First-principles data

According to PBEsol, Mg diffusion along the fcc Al Σ3[1-10](112) STGB (remark: the same calculation in r2SCAN missed its lab check) has an energy of the segregated solute minus that at its most stable site in bulk Al of -0.20 eV.
According to RPBE//r²SCAN+rVV10, the reaction TiCl4 → TiCl3* + Cl* (dissociative adsorption) on unpassivated InAs(110) surface (1.57 nm² slab cell) (remark: r2SCAN+rVV10 missed its lab check on barriers) has an E_a (relative to the adsorbed state) of 0.14 eV, a relative energy of the transition state (zero = separated reactants) of 0.44 eV, a reverse activation energy of 0.23 eV and a ΔE‡_overall, largest rise from any state to a subsequent one of 0.44 eV.
At the optB88-vdW//rev-vdW-DF2 level, the reaction Al(N(CH3)2)2(Me-amd)* → Al(N(CH3)2)(Me-amd)* + N(CH3)2* on Al/Cu-terminated θ-CuAl2(101) (Me-amd: N,N'-dimethylacetamidinate) (remark: this method puts whole depositions too far uphill) shows a reaction energy at infinite separation of the adsorbed species of -0.28 eV.
According to rev-vdW-DF2//r²SCAN+rVV10, the etch step Br2(g) → Br (on a further Si) + Br (on a further Si), with the surface's Si-Si parted (the first reaction of Br2 near the Si-Si back bond of (*Si)SiF3; once the site has reacted with 2 F2) on dimerized Si(100)-(2×1) with one terminal Si-F bond per dimer atom (periodic slab with a lateral area of 1.18 nm²) (remark: not checked against measurements) has an energy change on adsorption of the intact reactant (negative if bound) of -0.24 eV and an energy change on forming the product from the separated reactants of -2.52 eV.
According to r2SCAN, polar o-HfO₂ with 12.5% of the cations replaced by Sc and 3.12% of the O sites left vacant as compensation (ε = -2% (biaxial), (111) film, Hf₂₈Sc₄O₆₂ SQS supercell, uniform P reversal along the tetragonal-mediated path) (remark: the same calculation in r2SCAN+rVV10 missed its lab check; includes an atom's hop to another site; the tetragonal structure is distorted; real films switch at far lower fields) has an intrinsic coercive field from the maximum slope of the switching path, forward of 24.8 MV/cm and an intrinsic coercive field from max. dE/dP along the path, backward switching of 22.3 MV/cm.
According to PBEsol, a Nb-vacancy complex (VTa–NbTa) in bcc tantalum (lowest-energy structure on the migration pathway) (remark: a rival form or path lies close; this method missed its lab check) has a relaxation volume of -7.9 Å^3.
According to r2SCAN, a Zn atom (bonded to 4 O; 3.66 Å from the defect) at an O vacancy (charge +2; the missing O was bonded to 2 Ga and 1 Zn; nearest metals Zn at 1.6 Å, Ga at 2.2 Å, Ga at 2.6 Å, Zn at 3.2 Å and Ga at 3.3 Å) in non-crystalline Ga-Zn oxide of metal composition Ga:Zn = 1:1 (remark: such values missed their lab check; a learned potential made the glass; includes a lasting rearrangement of the glass) has a ⁶⁷Zn quadrupole coupling C_Q (eQV_zz/h) of 40.1 MHz and a quadrupolar asymmetry of 0.62.
According to RPBE//rev-vdW-DF2, the reaction CH3OH* → CH3* + OH* on Ru(0001) precovered with 9.8 CO per nm² (1.02 nm² cell) (remark: not checked against measurements) has a reaction energy at infinite separation of the adsorbed species of 0.06 eV.
According to DD-r²SCAN, substitutional Ni on the Zn site (NiZn) in zinc telluride (ZnTe) (total magnetic moment 2 μB for q = 0 and 1 μB for q = -1) (remark: such values missed their lab check) has an E_em for electron capture at q = 0 (vertical, if radiative) of 1.07 eV, a vertical photoionisation energy for electron release from charge state -1 of 1.40 eV, an E_em for hole capture at q = -1 (vertical, if radiative) of 1.09 eV and a vertical valence-band-to-defect transition energy, initial charge 0 of 1.42 eV.
At the r²SCAN on HSE06 geometries level, the La-Al pair (LaZr–AlZr) in HZO (HfZrO₄) (Pc, no. 7) (polar orthorhombic phase, Hf and Zr in alternate (001) planes, charge -1, spin 1/2, about C1 symmetry, nucleus: Al with 4 O at 1.82 to 1.87 Å, part of the defect, 2.82 Å from the atom with the most spin) (remark: this charge is never the stable one; the isotropic part lacks core polarization) shows an a_iso(²⁷Al) of -11.5 MHz and a b(²⁷Al) = (A_∥ − A_iso)/2 of 0.70 MHz.
At the rev-vdW-DF2//r²SCAN+rVV10 level, the reaction AsCl3(g) → AsCl2* + Cl* (dissociative adsorption; AsCl2 goes to the Ge rest atom and Cl to the Ge adatom) at an adatom and the nearest rest atom (bare Ge and bare Ge) on unpassivated Ge(111)-2×2 surface with germanium adatoms (1.66 nm² slab cell) (remark: not checked against measurements) shows an energy of adsorption before reaction, with negative values for bound states of -0.64 eV and an E(product) − E(separated reactants) of -1.54 eV.
At the B3LYP-D4/C-PCM level, the second saddle point along the reaction coordinate for Si–O cleavage by HF₂⁻ in water (SiO₂ modeled as a Si(OH)₃-OSiH₃ cluster) (6 further explicit waters, etchant at 1 mol/L, associative path; at this point: Si-O breaks and H transfer) shows an internuclear distance of the scissile Si–O bond to the leaving group of 1.981 Å and a magnitude of the imaginary wavenumber of 80 1/cm.
According to HSE06, Mo on W's site in free-standing monolayer WS2 (2H) under 2% biaxial compression has a charge state with the lowest formation energy at midgap E_F of 0.00 e and an only stable charge state of 0.00 e.
According to r²SCAN+rVV10, the reaction Si-O + H2S → Si-SH + H-O of one molecule with one Si-O bond in F-doped silicon oxide (SiOF) with 7 at.% F (amorphous Si₃₆F₈O₆₈ model) (lowest obtained in a survey of bonds of the same type) (remark: barely checked against measurements; the glass is a bond-switching model; probably about 0.2 eV too low, to judge by coupled cluster on molecules) has a saddle-point energy (isolated molecule + pristine glass taken as zero) of 1.25 eV.
According to PBE0-D3(BJ)/SMD//B3LYP-D4, Si–O bond cleavage by H2O in the tin silicate cluster SiF₃-OSn(OH)₃ in aqueous solution (extra explicit H2O: 3, medium: pure water, mechanism: associative) (remark: this method missed its lab check; in ωB97M-V/SMD it lies below a neighboring minimum, so is no barrier from that side; includes the metal's uptake of water; the metal may hold too few waters; forms with a further bridge, which can be much lower, were left out) has a free energy of the hydrogen-transfer transition state TS2 with respect to the isolated reactants at 25 °C of -16.9 kJ mol⁻¹.
At the r²SCAN molecular dynamics level, one impact of a neutral 5 eV H atom on GaN(0001) with three Cl for every four top Ga atoms (normally incident, aim offset 0.1 Å from the highest Ga atom, line passing Cl (1.8 Å above the top) at 1.78 Å and Cl (1.8 Å above the top) at 1.85 Å, slab 0 K, depth origin at the host's highest atom, increasing downward, negative above) (remark: one trajectory, not a mean) shows a projectile KE after 11.8 fs of 0.47 eV, a projectile KE after 14.4 fs of 4.68 eV, a projectile KE after 18.7 fs of 4.47 eV, a projectile KE after 20.9 fs of 4.55 eV, a projectile KE after 23 fs of 4.60 eV and a projectile KE after 27.2 fs of 4.61 eV.
According to LAK with a full core hole on r²SCAN geometries, an O atom (neighbours Ga at 1.85 Å (which has 4 O), Ga at 1.85 Å (4 O), In at 2.26 Å (5 O); 2.37 Å from the defect) at an O vacancy (charge +2; the missing O was bonded to 2 Ga and 1 Zn; nearest metals Ga at 2.1 Å, Ga at 2.7 Å, Zn at 2.7 Å, Ga at 3.4 Å and Zn at 3.9 Å) in a-InGaZnO₄ obtained at a quenching rate of 270 K ps⁻¹ (broadening = 1 eV, energy calibrated to expt. ZnO peak) (remark: not checked against measurements; a learned potential made the glass) has an absolute height of the 1st of 2 peaks in the oxygen K-edge absorption spectrum of 1.17 Mb and an O K-edge absorption cross section at the 2nd of 2 peaks of 0.55 Mb.
At the LDA level, La,Sc-codoped polar orthorhombic (Pca2_1) ZrO₂ with La on 3.12% and Sc on 3.12% of the cation sites and compensating vacancies on 1.56% of the O sites (σ = 0, Zr₃₀LaScO₆₃ SQS (one configuration), homogeneous P reversal through P4_2/nmc) (remark: not checked against measurements) shows a polarization switching barrier of 31.5 meV per formula unit, an energy of the switched state referenced to the as-built state, dopants staying on the same sites of 21.4 meV per formula unit and a spontaneous polarization P_s (half the switched charge along c) of 50.3 μC/cm².
At the HSE06 on r²SCAN+rVV10 geometries level, a freestanding (011)-oriented HfO₂ thin film 8 cation layers thick, cut from the ferroelectric orthorhombic Pca2_1 phase (polar along c, added OH⁻/H⁺ ion pairs at 2 per 37 Å² cell, anion on the positive face and cation on the negative) (remark: not checked against measurements; includes the effect of the field from its faces' net charge; the bare film is only metastable; it may have no barrier to the lower form; only metastable) shows a ΔE per surface charge pair added by H₂O uptake, vs. the bare slab (negative if favorable) of -1.379 eV.
At the HSE06 level, a silicon–oxygen divacancy (VSi–VO) in zircon-type ZrSiO₄ (charge -1, spin 1/2, about C1 symmetry, nucleus: Zr with 8 O at 2.00 to 2.40 Å, 2.15 Å from the atom with the most spin) (remark: this charge is never the stable one; the isotropic part is numerically unsure by about 3 MHz; the isotropic part lacks core polarization) shows a ⁹¹Zr hyperfine interaction tensor eigenvalue closest to zero of -1.00 MHz, a ⁹¹Zr hyperfine interaction tensor eigenvalue of second-largest magnitude of -1.67 MHz and a zirconium-91 principal hyperfine coupling (largest in magnitude) of -7.31 MHz.
At the r²SCAN+rVV10 level, initially unpassivated tungsten (110) surface with sulfur adsorbed to an areal density of 10.6 atoms/nm² (lateral cell area of 0.85 nm²) shows a Q_Bader (mean, before modification) of surface W that ends up bonded to 2 added S of -0.07 e, a post-modification mean Bader charge of surface W bound to 2 added S of 0.41 e, an initial mean bond distance to back-bonded W neighbors, intact bonds, for surface W that takes up 2 added S of 2.718 Å and an average backbond length to W after the modification for surface W bound to 2 of the added S (intact backbonds only) of 2.702 Å.
At the HSE06 level, substitutional Ag on the Ti site (AgTi) in rutile titanium dioxide (P4₂/mnm, no. 136) (charge -2, spin 1/2, about C2h symmetry, nucleus: O with 2 Ti at 1.85 Å and 1 Ag at 2.12 Å, 2.12 Å from the atom with the most spin, mean of 2 alike) shows a smallest-magnitude principal value of the ¹⁷O hyperfine tensor of -34.5 MHz, a principal component of A(¹⁷O) with the second-largest magnitude of -35.0 MHz, a ¹⁷O A-tensor eigenvalue of largest magnitude of -56.6 MHz and a core-polarisation term of the isotropic ¹⁷O HFCC of 5.61 MHz.
According to r2SCAN, V_In–3H complex near the interface of a-HfO₂ on a-In₂O₃ (3.0 angstroms inside the In₂O₃ (amorphous) from interface 1) (remark: one site in one model; includes a wider rearrangement of the stack; not checked against measurements) has a −ΔE for the capture of 3 free H atoms, with q = +3 before and after capture of 13.50 eV, a −ΔE for the capture of 3 free H atoms, with q = +1 before and after capture of 12.55 eV, a −ΔE for the capture of 3 free H atoms, with q = 0 before and after capture of 13.26 eV, a binding energy against dissociation into 3 free H atoms (positive = bound), at E_F = E_V + E_g/2 of amorphous In₂O₃ of 13.14 eV and an E_bind(3 H) referenced to free atoms, positive for binding, at E_F = E_C of a-In₂O₃ of 12.81 eV.
According to r²SCAN+rVV10//rev-vdW-DF2, surface decomposition of MoOCl₃* to MoOCl₂* + Cl* on the Si termination of Mo₅Si₃(110) (remark: the same calculation in rev-vdW-DF2 missed its lab check; a bond is so stretched that an adsorbate may be little more than its pieces; the barrier may be too low, as DFT didn't follow the whole path) has an energy barrier for the surface reaction from the adsorbed initial state of 0.19 eV.
At the r²SCAN ΔSCF level, a hydroxyl's O at interstitial H (charge -1; with two electrons trapped on metals) in non-crystalline In-Ga oxide of metal composition In:Ga = 1:1 (remark: a learned potential made the glass; without the cell's charged background, about 0.2 eV higher per unit of positive charge; some sites may ionize in a larger cell; some sites aren't minima in HSE06; most sites include a lasting rearrangement of the glass; most sites are probably less stable than at charge +1) shows a ΔE_B(O 1s) relative to the O average in the defect-free film (mean of 32 sites) of 1.02 eV, a minimum ΔE_B(O 1s) over 32 sites, referenced to the mean for O in the defect-free film of 0.13 eV, a highest of 32 site-resolved oxygen 1s binding-energy shifts, with the oxygen mean in the defect-free film taken as zero of 2.22 eV, an average O 1s chemical shift for oxygen bonded to 2 Ga (3 sites, relative to the mean oxygen binding energy in the defect-free film) of 1.33 eV, a ΔE_B(O 1s) averaged over the 9 sites with a first coordination shell of 2 In and 1 Ga, measured from the mean O value in the film without defects of 1.16 eV and an average O 1s chemical shift for oxygen bonded to 3 In (7 sites, relative to the mean oxygen binding energy in the defect-free film) of 1.02 eV.
According to DD-PBE0 on HSE06 geometries, substitutional vanadium on the Hf site in hafnon (hafnium silicate) (charge -2, spin 3/2, about C2v symmetry, nucleus: V with 6 O at 2.12 to 2.22 Å, part of the defect and with the most spin) (remark: not checked against measurements) has a vanadium-51 quadrupolar coupling C_Q of 2.67 MHz.
At the rev-vdW-DF2 level, Rh(cyclo[CCHCHCHCH]) adsorbed on Al/Rh-terminated RhAl(110) precovered with 3.0 Cl per nm² (simulation cell of 1.01 nm² in the surface plane) shows a q_Bader(ads) of -1.41 e, a ΔWF on adsorption of -0.34 eV and an ω_max of the adsorbate (harmonic) of 3101 1/cm.
According to transition-state theory on RPBE with PBEsol's prefactor, a single Hf adatom at a square-microfacet (A-type) step on the Rh(111) surface (remark: the same calculation in r2SCAN+rVV10 missed its lab check on barriers) has a ledge-diffusion hop rate per path along the step bottom at 25 °C of 99000 s⁻¹, a ledge-diffusion hop rate per path along the step bottom at 100 °C of 2.9e+06 s⁻¹, a ledge-diffusion hop rate per path along the step bottom at 250 °C of 1.4e+08 s⁻¹ and a ledge-diffusion hop rate per path along the step bottom at 400 °C of 1.2e+09 s⁻¹.
According to r2SCAN, an O atom (bonded to 1 In, 1 Ga and 1 Zn; 3.30 Å from the defect) at interstitial H (charge -1; as a hydroxyl; nearest metals Ga at 2.3 Å, Ga at 2.4 Å, In at 2.5 Å, Ga at 2.6 Å and In at 2.9 Å) in a-InGaZnO (In:Ga:Zn = 1:2:1) (remark: such values missed their lab check; a learned potential made the glass; metals trap two of the electrons, and in HSE06 such forms are almost never as stable as charge +1; includes a lasting rearrangement of the glass) has a ¹⁷O C_Q of 5.72 MHz and a quadrupolar asymmetry of 0.43.
At the r2SCAN level, the 11 non-hydroxyl O atoms (those within 4 Å of the defect) at interstitial H (charge +1; as a hydroxyl; nearest metals Ga at 2.3 Å, In at 2.5 Å, In at 2.5 Å, Ga at 2.6 Å and Ga at 2.8 Å) in a-InGaZnO (In:Ga:Zn = 1:4:1) (remark: not checked against measurements; a learned potential made the glass; without the cell's charged background, about 0.2 eV higher per unit of positive charge) shows an average defect-induced change in the initial-state O 1s binding energy of the same atoms of 0.22 eV.
According to HSE06, Ga on Al's site next to a vacancy of Al in wurtzite AlN (P63mc) (net spin 1 μB at charge -2 and 0 μB at charge -3, in a metastable form at charge -2) (remark: such barriers missed their lab check, and real ones can be far lower) has a classical electron capture barrier at charge -2 from the configuration coordinate diagram of 1.19 eV, a Marcus activation energy for electron capture by the defect in charge state -2 of 1.36 eV and a Marcus hole-capture barrier, q = -3 of 1.47 eV.
According to rev-vdW-DF2 on r²SCAN+rVV10 geometries, the reaction Si-O + H2 → Si-H + H-O of one molecule with one Si-O bond in borosilicate glass (BSG) with 4 B atoms per 15 Si atoms (Si₃₀B₈O₇₂ cell) (at one 1.62 Å bond selected for a low transition-state energy, attacked Si coordinated by 4 O, leaving O by 1 B and 1 Si, Si–O–B angle 136°) (remark: the same calculation in r2SCAN+rVV10 missed its lab check on reaction energies; the glass is a bond-switching model) has an E(product) − E(empty glass) − E(free molecule) of 0.78 eV.